Computed values

Formula  Symmetry  Case  Theory  Remark  Result
molybdenum  #229  Ti-Ti pair (Ti on Mo's site), 108-site supercell, 5.24 Å apart, on lattice sites 5.23 Å apart, sharing no host neighbours  r2SCAN meta-GGA  -  change in the relaxation volume on pairing 0.1 Å³; largest displacement of a host atom 0.02 Å; Bader charge of Ti 1.20 e; shortest Ti-Mo distance 2.74 Å; displacement of Ti off the lattice site 0.00 Å
the reaction Al(CH3)3F* + TiF3* → Al(CH3)2F* + Ti(CH3)F3* on Al-terminated γ-TiAl(110)  -  -  rev-vdW-DF2  -  Al-C distance in the transition state (breaking bond) 3.00 Å; C-Ti distance in the transition state (forming bond) 2.17 Å; magnitude of the transition state's imaginary frequency (rigid slab) 109 cm-1; net Bader charge on the adsorbate in the transition state -1.49 e; zero-point correction to the forward barrier 0.00 eV
single-layer ZrSe2 stacked on polar single-layer In2S3 with the α-In2Se3 structure  -  1×1 stacked on 1×1, lattice mismatch accommodated by straining the polar layer, polarized away from ZrSe2 with its sixfold-coordinated side in contact  rev-vdW-DF2 with spin-orbit coupling  not checked against measurements; rough, as the gap is nearly or fully closed  valence band offset (ZrSe2's edge minus the polar layer's) 1.268 eV; valence band edge of ZrSe2 relative to the vacuum below the polar layer -4.328 eV; conduction band offset (ZrSe2's edge minus the polar layer's) 0.229 eV; conduction band edge of ZrSe2 relative to the vacuum below the polar layer -4.093 eV
GeSi3  #115  Rh_Ge, ordered alloy, at the chemical-potential limit that minimizes the defect formation energy, μ_Rh = -1.72 eV and μ_Ge = 0 eV referenced to the elements  r2SCAN with HSE06 band edges  not checked against measurements  formation energy with Fermi level at valence band top (charge +1) 1.68 eV; formation energy with Fermi level at valence band top (charge 0) 2.18 eV; formation energy with Fermi level at valence band top (charge -1) 2.98 eV; formation energy with Fermi level in mid gap 2.15 eV
the aqueous equilibrium [MoO2(OH)2(H2O)] + HF ⇌ [MoO2F(OH)(H2O)2]  -  -  DLPNO-CCSD(T)/CBS//B3LYP-D4 plus ωB97M-V/SMD solvation with no outer waters  not checked against measurements, and ωB97M-V/SMD's mean absolute error on binding constants is 8.1 log units  log10 of the equilibrium constant at 25 °C 5.7
gaseous Fe(Me-amd)  -  name: (N,N'-dimethylacetamidinato)iron  ωB97M-V//ωB97X-D3(BJ)  not checked against measurements; a ground state's spin is unsure  adiabatic electron affinity 0.52 eV
zinc-blende gallium(III) phosphide  -  V_P, charge +2, spin 1/2, about C3v symmetry, nucleus: Ga with 4 P at 2.35 to 2.40 Å, 6.84 Å from the atom with the most spin, mean of 3 alike  HSE06 hybrid DFT  this charge is never the stable one; rough, as it's sensitive to the k-mesh; the isotropic part lacks core polarization  isotropic ⁶⁹Ga hyperfine coupling a 8.56 MHz; axial ⁶⁹Ga hyperfine coupling b (A∥ = a + 2b) 1.25 MHz
α-bismuth(III) telluride  -  F_i  DD-RSH-CAM  -  distance from the F atom to its nearest neighbour, Bi (charge +1) 2.24 Å
4H-carborundum  -  Rh_C, 4H polytype, quasicubic carbon site, +1 charge state  HSE06 hybrid DFT  from a small supercell, whose images affect the defect strongly  on-site force constant of Rh (softest direction) 19.5 eV/Å²; on-site force constant of Rh (intermediate direction) 19.5 eV/Å²; on-site force constant of Rh (stiffest direction) 25.6 eV/Å²
gas-phase reaction Ti(OEt)4 + HF → TiF(OEt)3 + EtOH  -  -  PBE0-D3(BJ)  not checked against measurements  reaction enthalpy at 298 K -45.3 kJ/mol; reaction entropy at 298 K and 1 bar 15 J/(mol K)
clean Ir(111) surface  -  C atom (bonded to H, 2 C and Mg; one of 4 alike) of intact adsorbed MgCp2, θ = 0.98 nm⁻²  RPBE ΔSCF on r2SCAN+rVV10 geometries  not checked against measurements; partly dissociated, with a bond stretched by over 18%; a charge-transfer final state, so the main line may lie higher  core-level C 1s binding-energy shift (relative to C bonded to H, 2 C and Mg in gaseous MgCp2, after adding the adsorbate-free surface's work function) -0.31 eV
amorphous In-Zn mixed oxide with a molar In-to-Zn ratio of 1:2  -  Zn atom (bonded to 4 O; 3.73 Å from the defect) at an O vacancy holding one H (charge -1; as H on metal; the missing O was bonded to 1 In and 2 Zn; nearest metals Zn at 1.8 Å, Zn at 2.0 Å, In at 2.2 Å, In at 3.2 Å and Zn at 3.3 Å)  r2SCAN meta-GGA  such values missed their lab check; a learned potential made the glass; it may ionize in a larger cell; metals trap two of the electrons, and in HSE06 such forms are almost never as stable as charge +1  quadrupole coupling C_Q of ⁶⁷Zn 30.8 MHz; field-gradient asymmetry η 0.76
thermal ALD recipe for Al3Ta on aluminum-terminated Al3Ta(110) with Ta(N(CH3)2)5 dosed before Al(CH3)3  -  doses: 10 Pa for 2 s then 100 Pa for 10 s, with 5 s purges  a mean-field microkinetic model on r2SCAN+rVV10//rev-vdW-DF2 (worse than guessing on published processes)  this model missed its lab check; the model has no sink for the precursor's carbon, so any that stays limits growth; saturation is unsure, as dense layers rebuild the surface; the cycles deposit an excess of the co-reactant's metal, with solid C favoured; the co-reactant alone keeps depositing its own metal  net Al growth per cycle (400 °C) 69 atoms/nm²; net Ta growth per cycle (400 °C) 0.00 atoms/nm²
HfZrO4  Pc  interstitial H next to interstitial H, polar orthorhombic phase, Hf and Zr in alternate (001) planes, charge -2  r2SCAN meta-GGA  such values missed their lab check, which had only other elements; the frozen core may make Hf's shifts 10 to 20% too large  initial-state Hf 4f binding-energy shift from the perfect crystal (one atom 2.5 Å from the defect's centre) -0.47 eV; initial-state Hf 4f binding-energy shift from the perfect crystal (one atom 2.8 Å from the defect's centre) -0.08 eV
α-cristobalite SiO2(101) with 4.9 F per nm², after adsorbing 4.9 HF per nm²  -  removal of one surface atom as SiF4(g), 1.63 nm² cell  HSE06//r2SCAN+rVV10  not checked against measurements; a rebuilt layer, which a real surface needn't reach; an upper bound  removal energy (at the easiest site found, with any ligands taken from the surface) 1.93 eV
amorphous 1:1:2 indium-gallium-zinc oxide  -  O atom (bonded to 1 In, 1 Ga and 2 Zn; 2.55 Å from the defect) at an O vacancy (charge 0; the missing O was bonded to 1 In, 1 Ga and 2 Zn; nearest metals Zn at 1.6 Å, Zn at 1.7 Å, In at 2.1 Å, Ga at 2.9 Å and Ga at 3.7 Å)  r2SCAN meta-GGA  not checked against measurements; a learned potential made the glass; includes a lasting rearrangement of the glass; with the core hole its sign may differ  initial-state O 1s binding-energy shift (relative to its element's mean in the defect-free film) -0.01 eV; initial-state O 1s binding-energy shift (relative to the same atom without the defect) 0.24 eV
W/O/W sandwich with bcc (110) leads and an O coverage of 7 atoms/nm²  -  bottom-up layer sequence, 0° between close-packed rows  PBEsol + Landauer transport  the same calculation in r2SCAN missed its lab check on sharp joins of pure metals; an idealized interface  specific resistance 0.837 fΩ m²; mean electron reflection probability 42.7 %; Landauer conductance per area 0.5100 ×10¹⁵ S/m²
niobium monophosphide  #109  free-standing 0.67 nm thick (100) film, 4-atomic-layer film with current flowing along [010] at 300 K  PBEsol + non-self-consistent spin-orbit coupling on rescaled r2SCAN geometries  not checked against measurements  ballistic conductance per width (Fermi level shifted by -0.2 eV) 4.25 G₀/nm; ballistic conductance per width (Fermi level shifted by -0.1 eV) 3.63 G₀/nm; ballistic conductance per width (Fermi level shifted by +0.1 eV) 4.54 G₀/nm; ballistic conductance per width (Fermi level shifted by +0.2 eV) 3.45 G₀/nm
clean Si(111)-2×2 with adatoms  -  band of the Si-B stretch of BH3 bonded to Si (mixed with the motion of the slab's own bonds; one mode per cell) at the reacting site after the step B2H6(g) → BH3* + BH3(g) (at an adatom and the nearest rest atom (bare Si and bare Si)), computational cell 1.5 nm² in area  DFT (PBEsol)  the product may have lower forms  harmonic wavenumber 557 cm-1
amorphous In-Ga-Zn oxide (In:Ga:Zn = 5:1:3)  -  O atom (bonded to 2 In and 2 Zn; 2.96 Å from the defect) at interstitial H (charge -1; as a hydroxyl; nearest metals Zn at 2.6 Å, In at 2.8 Å, In at 2.9 Å, In at 3.1 Å and In at 3.1 Å)  r2SCAN meta-GGA  such values missed their lab check; a learned potential made the glass; metals trap two of the electrons, and in HSE06 such forms are almost never as stable as charge +1; includes a lasting rearrangement of the glass  quadrupole coupling C_Q of ¹⁷O 2.63 MHz; field-gradient asymmetry η 0.40
gas-phase reaction HfCpCl3 + HOSiH2OSiH2OH → Hf(OSiH2OSiH2OH)CpCl2 + HCl  -  second reactant: a molecular model of a pair of neighbouring silanols; surface modeled: silica  ωB97X-D3(BJ)  -  Hf-O distance (new bond in the first product) 1.93 Å; Hf-O Mayer bond order (new bond in the first product) 1.03; H-O distance (new bond in the first product) 0.97 Å; H-O Mayer bond order (new bond in the first product) 0.90; Hirshfeld charge on the Hf in the first product 0.64 e; H-Cl distance (new bond in the second product) 1.28 Å
monoclinic arsenic(III) selenide  #14  B_i  DD-RSH-CAM  -  distance from the B atom to its nearest neighbour, Se (charge +3) 1.93 Å; distance from the B atom to its nearest neighbour, Se (charge +1) 2.04 Å; distance from the B atom to its nearest neighbour, Se (charge 0) 2.04 Å; distance from the B atom to its nearest neighbour, Se (charge -1) 2.03 Å
ordered inverse spinel dizinc stannate  #91  Si_Zn, 4c Wyckoff site, 4 O neighbors, mean distance 1.99 Å  r2SCAN meta-GGA  -  Bader charge of the Si atom (defect charge +2) 3.30 e
layered hexagonal GaN alloyed with Lu (16.7% of the cation sublattice), flat layers imposed  -  on a wurtzite-phase (0001) template at +1% epitaxial strain, single quasirandom Ga40Lu8N48 supercell  r2SCAN meta-GGA  not checked against measurements  energy relative to the wurtzite film 405.1 meV per formula unit